Task: estimate the r2SCAN+rVV10 result for the reaction Ru(dmbd)(CO)3 → C9H9O3Ru* + H* (by C-H scission; Ru(dmbd)(CO)3 = tricarbonyl(2,3-dimethylbutadiene)ruthenium) on amorphous MoO3 with 4.1 × 10¹⁴ OH/cm² (model of Mo native oxide) (1.46 nm² supercell) (remark: this method missed its lab check on barriers; an electron probably moves on adsorption; from a constrained structure, not a true saddle; one patch of a glass that a learned potential made).
Answer: barrier height measured from the adsorbed state 1.42 eV

Q: What does DFT-LDA give for the AbA CaC AbA configuration of a WSe2/MoSe2/WSe2 heterostack (bottom → top) (stacking listed bottom to top, anions in uppercase, layers strained to a common in-plane lattice constant) (remark: not checked against measurements)?
A: The vertical distance between the adjacent surface atomic planes of layers 1 and 2, counted from the bottom is 3.068 Å and the vertical distance between the adjacent surface atomic planes of layers 2 and 3, counted from the bottom is 3.068 Å.

Task: estimate the r2SCAN+rVV10//rev-vdW-DF2 result for the reaction acac* + NH3* → Hacac* + NH2* on Mo(111) (Hacac: acetylacetone (enol), acac: acetylacetonate) (remark: not checked against measurements).
Answer: energy of reaction with all species adsorbed separately 0.37 eV

Task: estimate the r2SCAN-D4//ωB97X-D3(BJ) result for the gas-phase dissociative ionization e⁻ + Cu(NH2)(acac) → Cu(acac) + NH2⁺ + 2 e⁻ (acac: acetylacetonato) (remark: not checked against measurements; the double hybrid and the other functionals disagree).
Answer: thermochemical threshold at 0 K 13.82 eV

Task: estimate the DFT (PBEsol) result for W-substituted orthorhombic Pca2_1 HfO2 (W on 12.5% of cation sites) compensated by vacancies on 6.25% of cation sites (zero stress, single Hf26W4O64 SQS cell, homogeneous polarization switching with polar and spacer layers interchanged) (remark: the same calculation in r2SCAN+rVV10 missed its lab check; real films switch at far lower fields).
Answer: Ec,int from the path's maximum slope, forward direction 11.3 MV/cm and backward intrinsic coercive field (maximum-slope estimate from the switching path) 8.1 MV/cm

Q: What does r2SCAN+rVV10//rev-vdW-DF2 give for cyclo[CH2CH2CH2CHCH] adsorbed on Al-terminated γ-TiAl(110) (remark: the same calculation in rev-vdW-DF2 missed its lab check; the slab's lower magnetic state isn't used)?
A: The adsorption energy E_ads (negative = bound) is -0.57 eV and the formation energy with CH4(g) and H2(g) as reference states is 4.85 eV.

Task: estimate the r2SCAN+rVV10 result for a free-standing (112)-oriented anatase TiO2 film (I41/amd, 2 cation layers thick) (no adsorbates) (remark: not checked against measurements; the film left that phase as it relaxed, and what it became depends on the search).
Answer: cation sublattice layer spacing L1–L2 (L1 at the surface, both faces averaged) 1.884 Å

Task: estimate the LDA on rescaled PBEsol geometries result for the loosely packed step along the [11-2] direction on the (111) facet of Rh (Fm-3m, cubic) (single-layer height, without reconstruction) (remark: the same calculation in r2SCAN+rVV10 missed its lab check).
Answer: step energy per unit length relative to that of the close-packed B step (triangular microfacet), as a ratio 1.20 and E_step per unit length (extrapolated to L → ∞ from terrace widths L = 5.3–13.3 Å) 246.1 meV/Å

Q: What does r2SCAN meta-GGA give for a Ga atom (bonded to 4 O; 3.32 Å from the defect) at an O vacancy (charge +2; the missing O was bonded to 2 In and 2 Ga; nearest metals In at 2.3 Å, Ga at 2.5 Å, In at 2.6 Å, Ga at 3.0 Å and Ga at 3.3 Å) in InGaZnO4 (amorphous, low density, 5.53 g/cm³) (remark: such values missed their lab check; a learned potential made the glass)?
A: The gallium-71 quadrupolar coupling C_Q is -20.8 MHz and the electric-field-gradient (EFG) asymmetry η is 0.21.

Q: What does HSE06 on r2SCAN+rVV10 geometries give for wurtzite GaN with 16.7% Lu on the cation sublattice (film orientation (0001), biaxial strain -3%, one Ga40Lu8N48 SQS, switching path: uniform, via layered hexagonal)?
A: The calculated energy band gap (at the transition state) is 2.45 eV.

Q: What does transition-state theory on r2SCAN+rVV10 give for the reaction O-Si(nPr)Cl2* + H → O-SiCl2* + C3H8 (ligand's removal by a hydrogen atom; following O-H* + Si(nPr)Cl3 → O-Si(nPr)Cl2* + HCl; the grafted Si is bonded to one O of the surface) on α-cristobalite SiO2(101) with 4.9 single silanols per nm² (1.63 nm² cell) (remark: not checked against measurements)?
A: The log rate (base 10, s⁻¹ per free site) with the gas at 1 Torr as the initial state, at 100 °C is -8.5, the log rate (base 10, s⁻¹ per free site) with the gas at 1 Torr as the initial state, at 200 °C is -5.5, the log rate (base 10, s⁻¹ per free site) with the gas at 1 Torr as the initial state, at 300 °C is -3.6 and the log rate (base 10, s⁻¹ per free site) with the gas at 1 Torr as the initial state, at 400 °C is -2.3.

Q: What does LAK on r2SCAN geometries give for an In atom (neighbours O at 2.01, 2.14, 2.19 and 2.25 Å; H at 1.83 Å; nearest metal In at 3.22 Å; 1.83 Å from the defect) at an O vacancy holding one H (charge +1; as H on metal; the missing O was bonded to 3 In and 1 Zn; nearest metals In at 2.0 Å, Zn at 2.5 Å, In at 2.6 Å, In at 2.8 Å and In at 3.0 Å) in amorphous In-Zn mixed oxide with a molar In-to-Zn ratio of 5:1 (remark: such values missed their lab check, which had only other elements; a learned potential made the glass; the sign means little, as η is near 1)?
A: The C_Q(¹¹⁵In) is 192 MHz and the electric-field-gradient (EFG) asymmetry η is 0.95.

Q: What does rev-vdW-DF2 give for CH3CNC adsorbed on Ni-terminated δ-Ni2Si(100) (axes b < a < c)?
A: The Bader net charge Q_ads is -1.34 e, the ΔΦ (after minus before adsorption) at one adsorbate per 1.05 nm² is -0.16 eV and the highest-frequency harmonic mode of the adsorbate is 3024 cm-1.

Q: What does ωB97M-V/SMD//B3LYP-D4 with no outer waters give for the [AuBr3(H2O)] species in an aqueous medium (singlet with a square-planar ligand arrangement)?
A: The lowest Au–Br bond order (Wiberg) is 0.45, the largest Wiberg index of any bond between gold and bromine is 0.64 and the Wiberg bond order between Au and coordinated water is 0.22.

Q: What does B2GP-PLYP-D3(BJ)//ωB97X-D3(BJ) give for gaseous MoCl2(CO)⁻ (quartet, anion of: carbonyldichloromolybdenum)?
A: The ΔE_elec (doublet − quartet) is 0.02 eV.

Task: estimate the RPBE on rescaled r2SCAN geometries result for an unsupported (100) film with a thickness of 1.12 nm, made of PtSi (Pnma, orthorhombic) (16 atomic layers, Si termination top and bottom, bulk-truncated d12(Si–Pt) = 0.96 Å) (remark: not checked against measurements).
Answer: formation energy per atom relative to the parent bulk crystal at 0 K 0.215 eV/atom and surface excess energy based on nominal area at 0 K 1.26 J/m^2

Q: What does HISS give for H interstitial near the amorphous SiO2/amorphous InGaZnO4 interface (amorphous SiO2 layer, 0.6 Å away from interface 2, bonded to 1 oxygen when the charge is +1 and to 1 silicon when it is -1, Fermi level at the top of the valence band of amorphous InGaZnO4, with respect to H2 molecules) (remark: one site in one model; not checked against measurements)?
A: The E_f (q = +1) is -3.69 eV.

Q: What does DD-r2SCAN give for interstitial C in beta-Si3N4 (P63/m) (net spin 0 μB at charge +4 and 1 μB at charge +3) (remark: an unsure charge correction; such values missed their lab check)?
A: The photoluminescence linewidth at 0 K for recombination of a conduction-band electron with the defect in charge state +4 is 0.65 eV.

Q: What does CCSD(T)//ωB97X-D3(BJ) give for Cl⁻ production by DEA to gas-phase GeOCl with GeO as the neutral fragment (remark: not checked against measurements)?
A: The thermochemical threshold at 0 K is -2.28 eV.

Task: estimate the CCSD(T)//ωB97X-D3(BJ) result for electron-impact cracking of AlH(CF3) gas to AlH⁺ + CF3 + 2e⁻ (remark: not checked against measurements).
Answer: thermochemical threshold at 0 K 10.15 eV

Task: estimate the r2SCAN meta-GGA result for wurtzite Al0.75Sc0.25N carrying Hf on the cation sublattice at 4.17% site occupancy and C on the anion sublattice at 4.17% site occupancy (cell and ions relaxed to zero stress, one Al34Sc12Hf2C2N46 SQS cell, single ferroelectric domain) (remark: the same calculation in r2SCAN+rVV10 missed its lab check).
Answer: piezoelectric strain constant d33 17.7 pm/V, piezoelectric strain constant d31 -6.3 pm/V, piezoelectric strain constant d15 -2.0 pm/V and d33,f piezo coefficient of a clamped thin film (c-axis direction) 10.64 pm/V

Q: What does ωB97M-V//r2SCAN+rVV10 give for the reaction O-H* + MgCp2 → O-Mg(C5H5)* + CpH (first ligand exchange) on hydroxylated MgO(111) bearing 13.1 bridging OH groups per nm² (0.91 nm² surface cell) (remark: not checked against measurements)?
A: The adsorption energy of the reactant before it reacts (negative values mean binding) is -1.50 eV, the ΔE_rxn from the separated reactants to the separated products is -0.89 eV, the ΔE_rxn from the separated reactants to the adsorbed products, prior to desorption is -1.29 eV and the E_des (product) is 0.40 eV.

Task: estimate the RPBE//PBE0-D3(BJ) result for the gas-phase reaction Si(CH3)3(N(C(CH3)(NCH3))(CH3)) → HMe-amd + Si(CH2)(CH3)2 (HMe-amd: N,N'-dimethylacetamidine) (remark: not checked against measurements).
Answer: heat of reaction, ΔH, at 298 K 198.4 kJ mol⁻¹

Task: estimate the PBEsol ΔSCF on r2SCAN+rVV10 geometries result for a Mo atom (bonded to 6 C) of intact adsorbed Mo(CO)6 on bare TiN (100) substrate (surface coverage 0.86 nm⁻²) (remark: its lab check passed, but had no case like this; its calibration, in a metal, may not carry over; less sure for a transition metal in a compound).
Answer: Mo 3d5/2 core-electron binding energy (CEBE) from EF on a scale anchored to one measured line 228.61 eV